DFT results

r2SCAN+U predicts that Ag5Cr2F12 (P-1) has a density of 5.43 g/cm³, an energy above competing phases of 12 meV/atom and a states at Fermi level of 0.30 per eV per atom.
HSE gives Ba3Si2As4 (C2/c) a theoretical least direct gap of 1.40 eV.